crystal & case & functional & remark & result \\
\hline
Si-N bond-breaking reaction in wet etching of silicon nitride (modeled as a Si(NH2)F2-N(SiH3)2 cluster) by aqueous HF2⁻ with NH4⁺ & with 3 extra water molecules treated explicitly, 1 mol L⁻¹ preassembled etchant, via an associative pathway & LC-ωPBE-D3(BJ)/SMD//B3LYP-D4 & this method missed its lab check; the change with temperature is unreliable; probably overstates the barrier, as another protonated group would leave first; ωB97M-V's Si-N barriers are far below those from measured etch rates & log10 of the Eyring rate per bond in s⁻¹ (80 °C, 1 mol/L of preassociated etchant) 5.6 \\
aqueous-phase hydrolysis of the W-O linkage by H3O⁺ in the WO2(OH)-OWO2OH cluster representing WO3 & 4 additional explicit water molecules, 1 M etchant, hydrolysis & PBE0-D3(BJ)/SMD//B3LYP-D4 & this method missed its lab check; the change with temperature is unreliable; the vibrations don't confirm a saddle; the metal has fewer neighbors than in many solids, so may react far more easily than its film; the metal may hold too few waters; ωB97M-V's barriers on metals are below measured ones; forms with a further bridge, which can be much lower, were left out & log10 of the Eyring rate per bond in s⁻¹ (80 °C, 1 mol/L of etchant) 7.1; log10 of the Eyring rate per bond in s⁻¹ (160 °C, 1 mol/L of etchant) 6.2 \\
the aqueous cleavage of the Si-H bond of Si(SiH3)3-H (a cluster model of silicon) by HF2⁻ & 1 further explicit water, etchant at 1 mol/L, associative path & r2SCAN-D4/SMD//B3LYP-D4 & this method missed its lab check; the change with temperature is unreliable; rough, as its top isn't a saddle; with so few waters the barrier may be far off & log10 of the Eyring rate per bond in s⁻¹ (80 °C, 1 mol/L of etchant) -1.3 \\
aqueous-phase scission of the silicon–oxygen bond in SiF3-OSiH3 (a molecular model for SiO2) by HF & 1 extra explicit H2O, etchant concentration 1 mol/L, stepwise via adduct & ωB97M-V/C-PCM//B3LYP-D4 & this method missed its lab check; the change with temperature is unreliable & log10 of the Eyring rate per bond in s⁻¹ (80 °C, 1 mol/L of etchant) -0.6 \\
breaking of the Si-Ge bond in a cluster model of SiGe, SiF3-Ge(GeH3)3, on reaction with F⁻ in the aqueous phase & extra explicit waters: 3, etchant: 1 M, mechanism: associative & r2SCAN-D4/SMD//B3LYP-D4 & this method missed its lab check; the change with temperature is unreliable; rough, as its top isn't a saddle; ωB97M-V's barriers for Ge and SiGe are far above those from measured etch rates & log10 of the Eyring rate per bond in s⁻¹ (80 °C, 1 mol/L of etchant) 6.8 \\
HF2⁻ attack on a Hf(OH)3-OHf(OH)3 cluster representing HfO2 with Hf–O bond rupture in aqueous medium & 1 M etchant, 3 more waters treated explicitly, bond from the metal to the incoming group forms first & r2SCAN-D4/SMD//B3LYP-D4 & this method missed its lab check; the change with temperature is unreliable; the metal has fewer neighbors than in many solids, so may react far more easily than its film; the metal may hold too few waters; ωB97M-V's barriers on metals are below measured ones; forms with a further bridge, which can be much lower, were left out & log10 of the Eyring rate per bond in s⁻¹ (80 °C, 1 mol/L of etchant) 4.5 \\
aqueous cleavage of the Si-H bond of SiH(CH3)2-H (a cluster model of hydrogen-rich SiC or SiCO) by water & direct mechanism in pure water, no adduct, 3 extra explicit H2O & r2SCAN-D4/SMD//B3LYP-D4 & this method missed its lab check; the change with temperature is unreliable & log10 of the Eyring rate per bond in s⁻¹ (80 °C, in pure water) -7.6; log10 of the Eyring rate per bond in s⁻¹ (160 °C, in pure water) -5.4 \\
the aqueous cleavage of the Sn-N bond of Sn(OH)3-NHSn(OH)3 (a cluster model of the oxidised surface of a nitride of Sn) by HCl & 3 further explicit waters, etchant at 1 mol/L, its parts already together, a path on which the metal first binds the new group & ωB97M-V/C-PCM//B3LYP-D4 & this method missed its lab check; the change with temperature is unreliable; the metal has fewer neighbors than in many solids, so may react far more easily than its film; the metal may hold too few waters; ωB97M-V's barriers on metals are below measured ones; forms with a further bridge, which can be much lower, were left out & log10 of the Eyring rate per bond in s⁻¹ (80 °C, 1 mol/L of preassociated etchant) 2.0 \\
Si-Ge bond breaking by H2O, with assistance from H3PO4, in the water-solvated SiH(OH)2-GeH3 cluster model of SiGe & extra explicit waters: 3, etchant: 1 M, mechanism: associative & LC-ωPBE-D3(BJ)/SMD//B3LYP-D4 & this method missed its lab check; the change with temperature is unreliable; ωB97M-V's barriers for Ge and SiGe are far above those from measured etch rates & log10 of the Eyring rate per bond in s⁻¹ (80 °C, 1 mol/L of etchant) -3.8; log10 of the Eyring rate per bond in s⁻¹ (160 °C, 1 mol/L of etchant) -2.7 \\
Si-Ge bond breaking by H2O in the water-solvated SiH2(GeH3)-GeH3 cluster model of SiGe & direct mechanism in pure water, no adduct, 2 extra explicit H2O & PBE0-D3(BJ)/SMD//B3LYP-D4 & this method missed its lab check; the change with temperature is unreliable; rough, as its top isn't a saddle; ωB97M-V's barriers for Ge and SiGe are far above those from measured etch rates & log10 of the Eyring rate per bond in s⁻¹ (80 °C, in pure water) -8.0; log10 of the Eyring rate per bond in s⁻¹ (160 °C, in pure water) -5.6 \\
cleavage by aqueous H3PO4 of the Si–N bond of SiF2-NH in cyclic SiF2NH(SiH2NH)3, a cluster model for silicon nitride & extra explicit waters: 3, etchant: 1 M, mechanism: associative & ωB97M-V/C-PCM//B3LYP-D4 & this method missed its lab check; the change with temperature is unreliable; ωB97M-V's Si-N barriers are far below those from measured etch rates & log10 of the Eyring rate per bond in s⁻¹ (80 °C, 1 mol/L of etchant) 3.5; log10 of the Eyring rate per bond in s⁻¹ (160 °C, 1 mol/L of etchant) 3.2 \\
aqueous cleavage of the Si-H bond of Si(CH3)3-H (a cluster model of hydrogen-rich SiC or SiCO) by F⁻ & extra explicit waters: 3, etchant: 1 M, mechanism: associative & r2SCAN-D4/SMD//B3LYP-D4 & this method missed its lab check; the change with temperature is unreliable & log10 of the Eyring rate per bond in s⁻¹ (80 °C, 1 mol/L of etchant) -3.7 \\
HF2⁻ attack on a ScF2(H2O)-OSc(OH)2(H2O) cluster representing Sc2O3 with Sc–O bond rupture in aqueous medium & 1 M etchant, 3 more waters treated explicitly, bond from the metal to the incoming group forms first & PBE0-D3(BJ)/SMD//B3LYP-D4 & this method missed its lab check; the change with temperature is unreliable; the metal has fewer neighbors than in many solids, so may react far more easily than its film; the metal may hold too few waters; ωB97M-V's barriers on metals are below measured ones; forms with a further bridge, which can be much lower, were left out & log10 of the Eyring rate per bond in s⁻¹ (80 °C, 1 mol/L of etchant) 7.5 \\
aqueous oxidation of the Ge-Ge bond of GeH3-GeH3 (a cluster model of germanium) by H2O2 & etchant conc. 1 M, single-step oxidation, 3 added explicit H₂O & r2SCAN-D4/SMD//B3LYP-D4 & this method missed its lab check; the change with temperature is unreliable; another saddle is lower in this method; ωB97M-V's barriers for Ge and SiGe are far above those from measured etch rates & log10 of the Eyring rate per bond in s⁻¹ (80 °C, 1 mol/L of etchant) -8.6 \\
Ti-O bond breaking by H2O in the water-solvated Ti(OH)3-OTi(OH)3 cluster model of TiO2 & 1 further explicit water, in pure water, hydrolysis & LC-ωPBE-D3(BJ)/SMD//B3LYP-D4 & this method missed its lab check; the change with temperature is unreliable; the metal has fewer neighbors than in many solids, so may react far more easily than its film; the metal may hold too few waters; ωB97M-V's barriers on metals are below measured ones; forms with a further bridge, which can be much lower, were left out & log10 of the Eyring rate per bond in s⁻¹ (80 °C, in pure water) 4.3; log10 of the Eyring rate per bond in s⁻¹ (160 °C, in pure water) 4.4 \\
wet-etch step in which aqueous H2O2 breaks the Ta-O bond of the Ta2O5 cluster model TaO(OH)2-OTaO(OH)2 while keeping its own O-O bond & 1 M etchant, 3 more waters treated explicitly, bond from the metal to the incoming group forms first & PBE0-D3(BJ)/SMD//B3LYP-D4 & this method missed its lab check; the change with temperature is unreliable; the metal has fewer neighbors than in many solids, so may react far more easily than its film; the metal may hold too few waters; ωB97M-V's barriers on metals are below measured ones; forms with a further bridge, which can be much lower, were left out & log10 of the Eyring rate per bond in s⁻¹ (80 °C, 1 mol/L of etchant) 2.5 \\